Calculated properties

Ni2GeO4 [Fd-3m], Li substituting for Ge, 1 in 4
functional: DFT (PBEsol)
net spin magnetization integrated over the cell: 13 Bohr magnetons
maximum local spin moment: 1.434 Bohr magnetons

tetragonal Ba2O5Sc2 [P4/mmm, no. 123], Ti substitutional on Sc, on 1 of 8 sublattice sites
functional: hybrid DFT (HSE06)
remark: doubtful
net spin magnetization integrated over the cell: 0.500 Bohr magnetons
maximum local spin moment: 0.079 Bohr magnetons

ZnGeO3 [Pnma], Fe substituting for Zn, 1 in 8
functional: DFT (r2SCAN)
net spin magnetization integrated over the cell: 4.074 Bohr magnetons
maximum local spin moment: 3.565 Bohr magnetons

rhombohedral BaO8V3 [R-3, no. 148], N substitutional on O (3-fold site), on 1 of 24 sublattice sites
functional: HSEsol
net spin magnetization integrated over the cell: 2 Bohr magnetons
maximum local spin moment: 0.813 Bohr magnetons

Cs2IrFCl5 [I4mm], neutral Cl vacancy (site 1 of 2), 36-atom cell
functional: hybrid DFT (HSE06)
net spin magnetization integrated over the cell: 3 Bohr magnetons
maximum local spin moment: 0.749 Bohr magnetons

SrCa5Se6 [C2/m], As substituting for Se (site 1 of 2), 1 in 18
functional: HLE17
net spin magnetization integrated over the cell: 1 Bohr magnetons

BaHf2O5 [C2/m], P substituting for O (site 5 of 8), 1 in 30
functional: DFT (PBEsol)
net spin magnetization integrated over the cell: 1 Bohr magnetons
maximum local spin moment: 0.471 Bohr magnetons

Y3CTe [Cmcm], Gd substituting for Y (14-fold site), 1 in 18
functional: DFT (PBEsol)
remark: doubtful
net spin magnetization integrated over the cell: 7.738 Bohr magnetons

rhombohedral CrLa2O6Zn [R-3, no. 148], neutral vacancy on the La sublattice, 40-atom simulation cell
functional: mBEEF
net spin magnetization integrated over the cell: 5 Bohr magnetons
maximum local spin moment: 1.918 Bohr magnetons

SrSi2-type BaSi2, Re substitutional on Si, on 1 of 16 sublattice sites
functional: vdW-DF2
remark: doubtful: the moment doesn't fit the electron count, so bands are partly filled on this k-mesh
net spin magnetization integrated over the cell: 0.658 Bohr magnetons
maximum local spin moment: 0.195 Bohr magnetons

cubic H6KRhSr [F-43m, no. 216], neutral native H interstitial, 36-atom simulation cell
functional: TASK
net spin magnetization integrated over the cell: 1 Bohr magnetons
maximum local spin moment: 0.347 Bohr magnetons

beta-MgMoO4, Ag substitutional on Mg (site 1 of 2), on 1 of 4 sublattice sites
functional: DFT (PBEsol)
net spin magnetization integrated over the cell: 1 Bohr magnetons
maximum local spin moment: 0.443 Bohr magnetons